ordered HgSe0.25S0.75 (P-43m); PBEsol0 (remark: doubtful: it includes the strain energy of another functional's geometry); mixing enthalpy with respect to F-43m HgS and F-43m HgSe: 3.744 meV atom⁻¹